Crystal	System	Theory	Remark	Result
an O vacancy holding two H in amorphous In-Ga-Zn oxide (In:Ga:Zn = 10:1:1)	7 sampled sites that can trap electrons, Fermi level at the conduction band minimum	HISS	a learned potential made the glass; not checked against measurements	share of sites whose stable charge is +2 100 %
V_O+2H complex in a-InGaO (In:Ga = 3:1)	8 potential electron traps sampled, Fermi level at the conduction band bottom	HSE06	a learned potential made the glass; not checked against measurements	share of sites whose stable charge is +2 100 %
O-vacancy defect in a-In-Ga-Zn-O of metal composition In:Ga:Zn = 5:1:6 (atomic)	27 potential electron traps sampled, Fermi level at the conduction band bottom	r2SCAN	a learned potential made the glass; not checked against measurements	share of sites whose stable charge is +2 89 %; share of sites whose stable charge is 0 11 %
O-vacancy defect in an a-In-Zn-O film composition of In:Zn = 1:5 (atomic)	23 potential electron traps sampled, Fermi level at the conduction band bottom	HSE06 (relaxed in HSE06)	a learned potential made the glass; not checked against measurements	share of sites whose stable charge is +2 87 %; share of sites whose stable charge is 0 13 %
V_O with two trapped H atoms in a-InGaZnO4 quenched at 270 K/ps	8 potential electron traps sampled, Fermi level at the conduction band bottom	HISS	a learned potential made the glass; not checked against measurements	share of sites whose stable charge is +2 75 %; share of sites whose stable charge is 0 25 %
an O vacancy in amorphous In-Zn oxide (In:Zn = 1:3)	27 sampled sites that can trap electrons, Fermi level at the conduction band minimum	HSE06	a learned potential made the glass; not checked against measurements	share of sites whose stable charge is +2 81 %; share of sites whose stable charge is 0 19 %
O-vacancy defect in a-In-Ga-Zn-O of metal composition In:Ga:Zn = 3:2:1 (atomic)	32 potential electron traps sampled, Fermi level at the conduction band bottom	r2SCAN	a learned potential made the glass; not checked against measurements	share of sites whose stable charge is +2 97 %; share of sites whose stable charge is 0 3 %
an O vacancy in amorphous In-Zn oxide (In:Zn = 1:1)	26 sampled sites that can trap electrons, Fermi level at the conduction band minimum	DD-PBE0	a learned potential made the glass; not checked against measurements	share of sites whose stable charge is +2 54 %; share of sites whose stable charge is 0 46 %